compound & theory & remark & thermochemical threshold energy at 0 K [eV] \\
\hline
dissociative electron ionisation of an isolated RhCl molecule into Rh⁺, neutral Cl and 2 outgoing electrons & PBE0-D3(BJ)//ωB97X-D3(BJ) & not checked against measurements; an atom's spin-orbit lowering may be too small & 11.04 \\
dissociative (e,2e) reaction of gas-phase RuClBr2 leading to neutral RuClBr and the Br⁺ ion & r2SCAN-D4//ωB97X-D3(BJ) & not checked against measurements & 14.18 \\
reaction AlCl(PH3)(g) + e⁻ → Al(PH3)⁻(g) + Cl(g) & B2GP-PLYP-D3(BJ)//ωB97X-D3(BJ) & not checked against measurements & 4.61 \\
RuF⁺ + H + 2e⁻ channel in electron ionization of gaseous RuHF & r2SCAN-D4//ωB97X-D3(BJ) & not checked against measurements; a ground state's spin is unsure & 11.02 \\
reaction ReBr2(g) + e⁻ → ReBr⁻(g) + Br(g) & B2GP-PLYP-D3(BJ)//ωB97X-D3(BJ) & not checked against measurements & 2.23 \\
gas-phase dissociative electron attachment e⁻ + GeH2Me2 → GeHMe2⁻ + H & r2SCAN-D4//ωB97X-D3(BJ) & not checked against measurements & 2.30 \\
VI2⁺ + I + 2e⁻ channel in electron ionization of gaseous VI3 & ωB97M-V//ωB97X-D3(BJ) & not checked against measurements; includes a large, rough spin-orbit shift & 10.58 \\
gas-phase dissociative ionization e⁻ + Ge(OH)(OtBu) → Ge(OtBu) + OH⁺ + 2 e⁻ & PBE0-D3(BJ)//ωB97X-D3(BJ) & not checked against measurements & 17.33 \\
the gas-phase dissociative ionization e⁻ + MoCl2Br2 → MoClBr2 + Cl⁺ + 2 e⁻ & PBE0-D3(BJ)//ωB97X-D3(BJ) & not checked against measurements & 16.43 \\
gas-phase dissociative electron attachment e⁻ + AlCl2(NHtBu) → AlCl2 + NHtBu⁻ & ωB97M-V//ωB97X-D3(BJ) & not checked against measurements & 3.63 \\
the gas-phase dissociative ionization e⁻ + PMe2Ph → PMe2 + Ph⁺ + 2 e⁻ & ωB97M-V//ωB97X-D3(BJ) & not checked against measurements & 11.69 \\
gas-phase dissociative ionization e⁻ + ZrF2(NMe2) → ZrF2 + NMe2⁺ + 2 e⁻ & B2GP-PLYP-D3(BJ)//ωB97X-D3(BJ) & not checked against measurements; a ground state's spin is unsure; the ion is taken intact, though it has a lower isomer & 13.06 \\
reaction CrBr4(g) + e⁻ → CrBr3⁻(g) + Br(g) & r2SCAN-D4//ωB97X-D3(BJ) & not checked against measurements & -1.02 \\
gas-phase dissociative ionization e⁻ + SiH2(vinyl) → SiH(vinyl) + H⁺ + 2 e⁻ & PBE0-D3(BJ)//ωB97X-D3(BJ) & not checked against measurements & 16.55 \\
dissociative (e,2e) reaction of gas-phase TiClBr2 leading to neutral TiClBr and the Br⁺ ion & CCSD(T)//ωB97X-D3(BJ) & not checked against measurements & 15.52 \\
the gas-phase dissociative ionization e⁻ + RhCl(CO)2 → RhCl(CO)⁺ + CO + 2 e⁻ & CCSD(T)//ωB97X-D3(BJ) & not checked against measurements & 11.10 \\